Computed values

compound	symmetry	system	method	remark	result
rammelsbergite (NiAs2)	Pnnm	+0.75% biaxial strain in the (001) plane	r2SCAN meta-GGA	-	longest center-to-vertex distance in the Ni coordination polyhedron 2.389 Å; perpendicular strain ε⊥ along the (001) normal -0.783 %
AlFeTa3V7	No. 156	-	HSE06 hybrid DFT	-	theoretical band gap Eg 0.0 eV
Al5CuSe8	No. 216	-	HSE06 hybrid DFT	doubtful: it includes the strain energy of another functional's geometry	formation energy from the elements -0.9 eV atom⁻¹
AlMo4Ti	No. 12	-0.75% [001] uniaxial strain	r2SCAN meta-GGA	-	mean atomic volume 16 Å³ per atom